r2SCAN+rVV10 predicts that antipolar o-Hf0.5Zr0.5O2 (Pbca) doped with 12.5 cat.% V and with N on 6.25% of the anion sites (zero external stress, random alloy modelled by one Hf14Zr14V4O60N4 SQS) has an effective CN of V of 3.6, a mean bond length around V of 1.846 Å, an effective CN of Hf of 6.8, a mean bond length around Hf of 2.130 Å, an effective CN of Zr of 6.8 and a mean bond length around Zr of 2.144 Å. r2SCAN+rVV10 gives tetragonal P42/nmc ZrO2 with V substituting 12.5% of the cation sites and N substituting 6.25% of the anion sites (zero external stress, random alloy modelled by one Zr28V4O60N4 SQS) (remark: the tetragonal cell is distorted, and is tetragonal only on average) an effective CN of V of 4.1, a mean bond length around V of 1.805 Å, an effective CN of Zr of 6.3, a mean bond length around Zr of 2.135 Å, an effective CN of O of 3.0 and a mean bond length around O of 2.095 Å. r2SCAN+rVV10 predicts that tetragonal (P42/nmc) Hf0.5Zr0.5O2 with V on 12.5% of the cation sites and compensating vacancies on 3.12% of the cation sites (stress-free, one quasi-random Zr14Hf13V4O64 cell) (remark: the tetragonal cell is distorted, and is tetragonal only on average) has an effective CN of V of 4.2, a mean bond length around V of 1.760 Å, an effective CN of Hf of 6.3, a mean bond length around Hf of 2.116 Å, an effective CN of Zr of 6.5 and a mean bond length around Zr of 2.137 Å. r2SCAN+rVV10 predicts that anatase TiO2 with 1 Sc for Ti and 1 V for Ti in 16 formula units (lowest arrangement found, stress-free, space group P1) (remark: not checked against measurements) has an effective coordination number (ECN) of vanadium of 5.1, a Δr_max(V) from the ideal site of 0.23 Å, a mean bond distance around Sc of 2.051 Å, a length of the shortest bond to any scandium atom of 2.002 Å, an effective coordination number (ECN) of scandium of 5.8 and a Δr_max(Sc) from the ideal site of 0.03 Å.